K2PdF3Cl (Amm2, No. 38), neutral palladium vacancy defect, periodic cell with 28 atoms
functional: r2SCAN
average outward displacement of the defect's nearest neighbors: 0.351 Å
maximum host-atom displacement: 0.764 Å

CaMg5P4 (P-3m1, No. 164), neutral phosphorus vacancy defect (next to 3 Ca and 4 Mg), periodic cell with 40 atoms
functional: r2SCAN
average outward displacement of the defect's nearest neighbors: -0.009 Å
maximum host-atom displacement: 0.151 Å